Computed values

- freestanding anatase (I41/amd) TiO2 (112) slab with 6 cation layers, both in-plane lattice parameters strained by -2%, bare faces: LDA on r²SCAN+rVV10 geometries (remark: not checked against measurements; these methods wrongly put other TiO2 phases below rutile) energy relative to the bulk rutile (P42/mnm) phase without strain 305.8 meV per cation, energy of the equally strained crystal that it was cut from relative to the bulk rutile (P42/mnm) phase without strain -33.1 meV per cation